Simulation summary

Compound	Symmetry	Case	Method	Remark	Result
initially bare MgO(100), with O replaced by 2 Cl at 5.7 per nm²	-	recoil ejection of Mg from the surface, kick along the outward normal to the Mg atom, which has 6 Mg-Cl bonds to the surface and lies 1.42 Å below the highest atom, 1.41 nm² cell at 0 K, one trajectory after a recoil of 11.52 eV	r2SCAN molecular dynamics	-	upward displacement of the Mg atom at 5.68 fs 0.54 angstrom; upward displacement of the Mg atom at 11.53 fs 1.08 angstrom; upward displacement of the Mg atom at 16.58 fs 1.52 angstrom; upward displacement of the Mg atom at 22.86 fs 2.06 angstrom; upward displacement of the Mg atom at 29.65 fs 2.58 angstrom; upward displacement of the Mg atom at 36.03 fs 3.02 angstrom
a 4-atom Co cluster on bare rutile TiO2(110)	-	lowest form found, unreacted with the surface	r2SCAN+rVV10	this method missed its lab check; an atom lies within the surface; includes the cost of raising sunken adatoms to the surface; depends on the slab's thickness	island binding energy per atom with respect to well-separated adatoms (> 0 if bound) -0.12 eV
amorphous 1:4:1 indium-gallium-zinc oxide	-	Ga atom (bonded to 5 O; 3.36 Å from the defect) at an O vacancy holding one H (charge -1; as H on metal; the missing O was bonded to 1 In, 2 Ga and 1 Zn; nearest metals Ga at 1.7 Å, Zn at 2.1 Å, In at 2.3 Å, Ga at 2.6 Å and Ga at 3.4 Å)	HSE06 on r2SCAN geometries	such values missed their lab check; a learned potential made the glass; metals trap two of the electrons, and in HSE06 such forms are almost never as stable as charge +1; includes a lasting rearrangement of the glass	⁷¹Ga quadrupolar coupling constant C_Q 12.0 MHz
adsorbed SiIN(C(CH3)(NCH3))(CH3) on Ni/Si-terminated (010) NiSi (b < a < c)	-	-	rev-vdW-DF2	-	Bader net charge Q_ads -1.21 e; work function change upon adsorption at one adsorbate per 1.16 nm² -0.38 eV; maximum harmonic vibrational wavenumber of the adsorbate 3008 cm⁻¹
IrSi	Pnma	Li-on-Ir substitution	r²SCAN	-	Bader charge on Li 0.84 e; Li site moment, m(Li) 0 Bohr magnetons; Ω_rel 0.5 Å³; minimum Li-Si distance 2.42 angstrom; minimum Li-Ir distance 2.70 angstrom
zincblende GaAs	-	defect pair of a B-on-Ga substitution and a vacant As site, charge +1, Cs symmetry	HSE06 at r2SCAN's lattice	-	mean bond length d_B–As from the defect B to its 3 nearest As atoms (64-atom host supercell, 1×1×1 k-mesh) 2.055 angstrom
lone Ir atom adsorbed on Ag(111) with both in-plane lattice constants expanded by 3%	-	-	transition-state theory on RPBE with r2SCAN+rVV10's prefactor	not checked against measurements; the search for paths was incomplete; a saddle lies slightly off the traced path; functionals disagree on its spin; only a scale, as the barrier is under 3 kT	surface-diffusion hop rate per path, lowest-barrier direction, 100 °C 1.5e+11 s⁻¹; surface-diffusion hop rate per path, lowest-barrier direction, 250 °C 3e+11 s⁻¹; surface-diffusion hop rate per path, lowest-barrier direction, 400 °C 4.4e+11 s⁻¹
gas-phase dissociative ionization e⁻ + ScH(NMe2)2 → ScH(NMe2) + NMe2⁺ (rearranged) + 2 e⁻	-	-	r2SCAN-D4//ωB97X-D3(BJ)	not checked against measurements	reaction threshold energy from thermochemistry at 0 K 9.67 eV
oxygen interstitial close to the amorphous HfO2/amorphous In2O3 interface	-	1.1 Å into the amorphous In2O3 from interface 2, bonded to 2 In + 1 O at charge +2, bonded to 1 Hf + 3 In at charge -2	TASK	one site in one model; includes a wider rearrangement of the stack; the defect moves or rebonds away from this site; not converged with the cell's size; its depth differs with its charge; the same calculation in HSE06 missed its lab check	U_eff (q = +1) -0.37 eV; U_eff (q = 0) 0.53 eV
Al2O3 layer on the (001) surface of silicon	-	O atom (bonded to 1 P at 1.65 Å and 1 Si at 1.67 Å with an angle of 158°; bonded to the added P; 0.1 Å into the Si from the interface) at a Si dangling bond (backed by two Si and one O) with P in place of the Si (charge 0; 0.5 Å into the Si from the interface) in a stack	r2SCAN ΔSCF on HSE06 geometries	atoms' shifts narrowly missed their lab check; one small model of the interface	O 1s binding energy shift with respect to the same atom without the defect 0.13 eV
Br-adsorbed InP(110) (θ = 12.2 Br/nm², initially adsorbate-free surface)	-	reaction 1/2 Br2(g) → Br(surface), 1.47 nm² cell	RPBE//r2SCAN+rVV10	r2SCAN+rVV10 missed its lab check on metals; a rebuilt layer, which a real surface needn't reach	mean ΔE_rxn from zero up to this coverage -0.96 eV; mean ΔE_rxn from 10.9 nm⁻² up to this coverage -0.71 eV
amorphous 1:3:6 indium-gallium-zinc oxide	-	O vacancy holding one H (charge 0; as H on metal; the missing O was bonded to 1 Ga and 3 Zn; nearest metals Zn at 1.5 Å, Zn at 1.9 Å, Zn at 2.3 Å, Ga at 2.5 Å and In at 3.6 Å)	HSE06 on r2SCAN geometries	not checked against measurements; a learned potential made the glass; it may ionize in a larger cell; this form is never the stable one in HSE06	rms EPR linewidth ΔB_rms (whole pattern, In, Ga and H hyperfine structure) 17.6 mT; root-mean-square width of the entire electron spin resonance spectrum arising from indium, gallium and hydrogen hyperfine interactions (neglecting the nucleus that broadens it most) 4.1 mT; spin participation number divided by the number of atoms in the cell (N ≈ 150) 0.049